Calculated properties

PBEsol predicts that CaAgBiO4 (space group I-4, no. 82) (remark: doubtful) has a hole effective mass (harmonic mean over directions) of 5.459 m0.

PBEsol+D3 gives CaSnSeO6 (space group P312, no. 149) a hole effective mass (harmonic mean over directions) of 3.545 m0.

r2SCAN+SOC gives ScGa4AlP6 (space group P3m1, no. 156) a hole effective mass (harmonic mean over directions) of 0.387 m0.

PBEsol gives Ca6SeSTe4 (space group C2/m, no. 12) a hole effective mass (harmonic mean over directions) of 0.337 m0, a G_Hill of 28.66 GPa, a VRH Young's modulus of 70.89 GPa, a νH of 0.237 and a speed of sound (longitudinal, polycrystalline) of 4.460 km/s.

r2SCAN predicts that LiMgHgBi (space group F-43m, no. 216) (remark: doubtful: the gap is so narrow that the bands may be inverted) has a hole effective mass (harmonic mean over directions) of 0.069 m0.

LDA predicts that Ba2CdO3 (space group P-3m1) has a hole effective mass (harmonic mean over directions) of 0.932 m0.

LDA predicts that NaLiCu2S2 (space group Imm2, no. 44) has a hole effective mass (harmonic mean over directions) of 0.204 m0.

HSE06 predicts that K3RbAu2P2 (space group Pm) (remark: doubtful) has a hole effective mass (harmonic mean over directions) of 1.620 m0.